Calculated properties

With r²SCAN+U+rVV10, we obtain for CsTiBr3 (cesium titanium bromide) [#12] a square root of the a-axis mean-square displacement of Br at 298 K of 0.148 Å, an rms displacement of Br along the b axis at 298 K of 0.147 Å and a square root of the c-axis mean-square displacement (MSD) of Br at 298 K of 0.161 Å.
With r2SCAN, we obtain for RbBa2BiO5 [Immm] a square root of the a-axis mean-square displacement of Bi at 298 K of 0.068 Å, an rms displacement of Bi along the b axis at 298 K of 0.074 Å, a square root of the c-axis mean-square displacement (MSD) of Bi at 298 K of 0.061 Å, a square root of the a-axis mean-square displacement of O at 298 K of 0.119 Å, an rms displacement of O along the b axis at 298 K of 0.129 Å and a square root of the c-axis mean-square displacement (MSD) of O at 298 K of 0.101 Å.
Calculations on KZn(CO3)F [P-6c2] with r2SCAN yield a square root of the c-axis mean-square displacement (MSD) of O at 298 K of 0.145 Å, a u_rms of O perpendicular to c at 298 K of 0.093 Å, a square root of the c-axis mean-square displacement (MSD) of F at 298 K of 0.099 Å and a u_rms of F perpendicular to c at 298 K of 0.168 Å.
With r2SCAN, we obtain for LaAgOS [#129] a square root of the c-axis mean-square displacement (MSD) of S at 298 K of 0.096 Å and a u_rms of S perpendicular to c at 298 K of 0.103 Å.
Calculations on the Mg-Pd compound MgPd2 [#62] with r2SCAN yield a square root of the a-axis mean-square displacement of Mg at 298 K of 0.095 Å, an rms displacement of Mg along the b axis at 298 K of 0.089 Å, a square root of the c-axis mean-square displacement (MSD) of Mg at 298 K of 0.093 Å, a square root of the a-axis mean-square displacement of Pd at 298 K of 0.086 Å, an rms displacement of Pd along the b axis at 298 K of 0.083 Å and a square root of the c-axis mean-square displacement (MSD) of Pd at 298 K of 0.087 Å.
Calculations on Cu2MgGeTe4 [I-42m] with r²SCAN+rVV10 yield a square root of the c-axis mean-square displacement (MSD) of Cu at 298 K of 0.141 Å, a u_rms of Cu perpendicular to c at 298 K of 0.135 Å, a square root of the c-axis mean-square displacement (MSD) of Mg at 298 K of 0.141 Å, a u_rms of Mg perpendicular to c at 298 K of 0.130 Å, a square root of the c-axis mean-square displacement (MSD) of Ge at 298 K of 0.101 Å and a u_rms of Ge perpendicular to c at 298 K of 0.109 Å.
Calculations on ZnGaPS [R3m] with r2SCAN yield a square root of the c-axis mean-square displacement (MSD) of Zn at 298 K of 0.094 Å, a u_rms of Zn perpendicular to c at 298 K of 0.103 Å, a square root of the c-axis mean-square displacement (MSD) of Ga at 298 K of 0.090 Å, a u_rms of Ga perpendicular to c at 298 K of 0.084 Å, a square root of the c-axis mean-square displacement (MSD) of P at 298 K of 0.084 Å and a u_rms of P perpendicular to c at 298 K of 0.080 Å.
Calculations on BiTe (bismuth telluride) [#164] with r²SCAN+rVV10 yield a square root of the c-axis mean-square displacement (MSD) of Bi at 298 K of 0.137 Å, a u_rms of Bi perpendicular to c at 298 K of 0.114 Å, a square root of the c-axis mean-square displacement (MSD) of Te at 298 K of 0.115 Å and a u_rms of Te perpendicular to c at 298 K of 0.103 Å.